We ran r²SCAN molecular dynamics on the recoil ejection of SiF2 from the surface of Si(100)-(2×1):H surface (initially one H per dimer atom) with HF added at a coverage of 1.7 nm⁻² (SiF2 with 2 Si-Si bonds to the surface given 5.86 eV of translational energy straight out along the normal, its Si starting 1.38 Å under the highest atom, single run in a 1.18 nm² cell at 0 K) and found that its largest force drawing SiF2 back toward the surface is 3.46 eV/Å, its increase in SiF2 height at maximum force F_max is 1.10 Å, its ejection angle from the surface normal as the SiF2 clears the surface is 8 degrees, its in-plane translational energy of SiF2 on leaving the surface is 0.00 eV, its internal kinetic energy of SiF2 at the moment of escape is 0.09 eV and its kinetic energy of the substrate when the SiF2 group clears the surface is 0.94 eV.